{"compound": "SiO₂(101) (α-cristobalite, single SiOH: 4.9 nm⁻²)", "system": "Hf atom (in C6H20HfN3O3Sn; bonded to 2 O and 3 N) of the adsorbed product of the step Sn-O-H* + Hf(NMe2)4 → Sn-O-Hf(NMe2)3* + HNMe2 (earlier: SnCl4 binds at O-H and loses Cl as HCl, then H2O replaces the grafted group's Cl with OH, releasing HCl (three times)), at a coverage of 0.61/nm²", "method": "r2SCAN on r2SCAN+rVV10 geometries", "remark": "the product may have lower forms", "Bader charge on Hf in the ground state [e]": 2.43, "Bader charge on core-ionised Hf, counting the hole's positive charge [e]": 2.46, "adsorbate's uptake of Bader electrons in response to core ionisation (overstates the charge transfer)": 0.11}
{"compound": "bare Ru(0001)", "system": "O atom (bonded to C, and to Ru of the surface) of intact adsorbed CF3COOH, coverage 0.99 per nm²", "method": "RPBE ΔSCF on r2SCAN+rVV10 geometries", "remark": "its lab check passed, but had no case like this", "binding energy of the O 1s photoemission line (zero at the Fermi level, calibrated using one measured line) [eV]": 530.29}
{"compound": "amorphous oxide with a metal composition of In:Ga:Zn = 4:2:3", "system": "O atom (bonded to 2 Ga and 2 Zn at 1.84 to 2.17 Å), undefected host, quenched structure no. 1", "method": "r2SCAN with semicore states", "remark": "such values missed their lab check; a learned potential made the glass", "¹⁷O quadrupolar coupling constant C_Q [MHz]": -2.58}
{"compound": "clean (111) facet of Cu", "system": "reaction Ru(tmm)(CO)3 → Ru(tmm)(CO)2* + CO* (Ru(tmm)(CO)3 = tricarbonyl(trimethylenemethane)ruthenium) at a full inhibitor layer of aniline (bound by aniline → C6H6N* + ½ H2; 5.4 per nm²), slab cell with a surface area of 1.48 nm²", "method": "rev-vdW-DF2//r2SCAN+rVV10", "remark": "not checked against measurements; a surface atom is drawn up, over an unknown barrier", "ΔE_rxn (separated reactants → adsorbed products) [eV]": 1.69}